Computed values

ZrO2: monoclinic ZrO2 with 1 Cl, 1 Nb and 1 O added, and 1 Zr removed, structure 74db52
functional: PBEsol
E − E_start: 0.49 eV

GaN: GaN with 1 Mg and 1 Zn added, and 2 Ga and 1 N removed, structure 3d5b92
functional: r²SCAN
E − E_start: -0.99 eV

SiO2: α-quartz with 1 N and 2 Si added, and 1 O removed, in charge state −1, structure d25f5e
functional: PBEsol
E − E_start: -1.69 eV

Si: the Si(001) surface with 2 Cl and 1 Si added, structure ee4ff9
functional: r²SCAN
E − E_start: -0.62 eV

SiC: 4H-SiC with 1 C, 1 O and 1 P added, in charge state −1, structure b5e0f6
functional: PBEsol
E − E_start: -0.25 eV

InP: InP with 3 P removed, in charge state +1, structure b85b01
functional: PBEsol
E − E_start: -0.28 eV

TiN: the TiN(001) surface with 3 Al added and 1 N removed, structure 70831b
functional: PBEsol
E − E_start: -0.40 eV

HfO2: the (−111) surface of monoclinic HfO2 with 2 Cl, 2 F and 2 H added, structure 6e8b1f
functional: PBEsol
E − E_start: -1.11 eV

WS2: monolayer WS2 with 1 O and 2 H added, and 2 W removed, structure 7dd903
functional: PBEsol
E − E_start: 0.54 eV

Ge: the Ge(001) surface with 3 O and 1 P added, structure c1b79d
functional: PBEsol
E − E_start: -4.34 eV

MgO: MgO with 1 B and 2 H added, and 1 Mg removed, in charge state +1, structure 4368c2
functional: PBEsol
E − E_start: -3.44 eV

Al2O3: α-Al2O3 with 1 Al, 1 F and 2 N added, and 3 O removed, in charge state +2, structure 069a96
functional: PBEsol
E − E_start: -2.76 eV

Cu: the Cu(111) surface with 2 Cu and 1 Si added, structure bce602
functional: r²SCAN
E − E_start: -0.24 eV

AlN: AlN with 1 C, 1 Sc and 3 H added, and 1 Al removed, structure 70b07b
functional: r²SCAN
E − E_start: -0.59 eV

In2O3: In2O3 with 1 Al, 1 N and 2 H added, and 1 In removed, in charge state −1, structure 30bd1e
functional: PBEsol
E − E_start: -3.46 eV

BN: monolayer hexagonal BN with 2 B and 2 O added, and 1 N removed, structure 50a8cf
functional: PBEsol
E − E_start: -1.98 eV